DFT results

r2SCAN run on 4H-SiC (P63mc) doped with vanadium to 1.3×10²¹ cm⁻³ (2.78% of the carbon sites), ordered neutral dopants, h site next to 4 Si, undoped-host r2SCAN lattice, site symmetry Cs, no SOC (remark: not checked against measurements; another form is close in energy, and other methods may prefer it) finished: energy of the lowest majority-spin VBM-derived level relative to the undoped VBM = -0.149 eV, spectral weight of the lowest component of the split valence band maximum in the majority-spin channel = 40 %, doping-induced valence-band-edge shift ΔEv for the second-lowest split component (majority spin) = -0.108 eV, spectral weight of the second-lowest VBM-derived level (majority spin) = 41 %